crystal & space group & functional & result \\
\hline
YCrFeSi2 & I-4m2 & DFT-r2SCAN & nearest neighbours (Cr–Si) 2.38 Å; nearest neighbours (Fe–Si) 2.38 Å; nearest neighbours (Y–Si) 3.02 Å \\
C$_{16}$H$_{14}$O$_2$S & P-1, #2 & r²SCAN+rVV10 & nearest neighbours (H–O) 1.02 Å; nearest neighbours (C–H) 1.08 Å; nearest neighbours (C–O) 1.26 Å; nearest neighbours (C–C) 1.35 Å; nearest neighbours (C–S) 1.74 Å \\
Ni3FeSn2(PO4)6 & R3 & r²SCAN+U & nearest neighbours (P–O) 1.49 Å; nearest neighbours (Fe–O) 1.89 Å; nearest neighbours (Ni–O) 1.94 Å; nearest neighbours (Sn–O) 2.08 Å \\
KCe$_2$CuS$_4$ & Cmcm, #63 & DFT-r2SCAN & nearest neighbours (Cu–S) 2.33 Å; nearest neighbours (Ce–S) 2.78 Å; nearest neighbours (K–S) 3.24 Å \\
Ba2Pt3CuSi4 & P-4m2 & DFT-r2SCAN & nearest neighbours (Pt–Si) 2.49 Å; nearest neighbours (Cu–Si) 2.50 Å; nearest neighbours (Ba–Si) 3.35 Å \\
SrCu$_2$(SeO$_3$)$_2$Cl$_2$ & P2$_1$, #4 & r²SCAN+U & nearest neighbours (Se–O) 1.69 Å; nearest neighbours (Cu–O) 1.93 Å; nearest neighbours (Cu–Cl) 2.32 Å; nearest neighbours (Sr–O) 2.50 Å \\
C$_9$H$_{15}$F$_6$N$_3$O$_3$PRe & P2$_1$, #4 & r²SCAN+rVV10 & nearest neighbours (N–H) 1.02 Å; nearest neighbours (H–C) 1.09 Å; nearest neighbours (C–O) 1.16 Å; nearest neighbours (P–F) 1.61 Å; nearest neighbours (Re–C) 1.90 Å \\
CrPd$_6$Te$_2$ & I4mm, #107 & DFT-r2SCAN & nearest neighbours (Pd–Te) 2.62 Å; nearest neighbours (Cr–Pd) 2.73 Å; nearest neighbours (Pd–Pd) 2.76 Å \\
Ba$_3$Al$_2$O$_5$Cl$_2$ & I2$_1$3, #199 & DFT-r2SCAN & nearest neighbours (Al–O) 1.73 Å; nearest neighbours (Ba–O) 2.56 Å; nearest neighbours (O–Cl) 3.12 Å \\
Y$_3$CSe$_2$ & Immm, #71 & DFT-r2SCAN & nearest neighbours (Y–C) 2.51 Å; nearest neighbours (Y–Se) 2.83 Å \\
Mg$_3$Au$_4$Zn$_2$ & C2/m, #12 & DFT-r2SCAN & nearest neighbours (Au–Zn) 2.71 Å; nearest neighbours (Mg–Au) 2.71 Å \\
Hf$_2$ZrSb & Cmcm, #63 & DFT-r2SCAN & nearest neighbours (Zr–Sb) 2.90 Å; nearest neighbours (Hf–Hf) 2.97 Å \\
TlH$_2$PO$_3$ & Pna2$_1$, #33 & DFT-r2SCAN & nearest neighbours (H–O) 1.01 Å; nearest neighbours (H–P) 1.40 Å; nearest neighbours (P–O) 1.50 Å; nearest neighbours (Tl–O) 2.54 Å \\
Cd(CH$_4$N$_2$S)$_2$(SCN)$_2$ & P-1, #2 & r²SCAN+rVV10 & nearest neighbours (N–H) 1.01 Å; nearest neighbours (C–N) 1.18 Å; nearest neighbours (C–S) 1.62 Å; nearest neighbours (Cd–N) 2.27 Å \\
Na2USe3 & C2/m & r²SCAN+rVV10 & nearest neighbours (U–Se) 2.83 Å; nearest neighbours (Na–Se) 2.91 Å \\
Ti$_5$Pt$_6$Cu & Immm, #71 & DFT-r2SCAN & nearest neighbours (Ti–Pt) 2.70 Å; nearest neighbours (Pt–Cu) 2.72 Å \\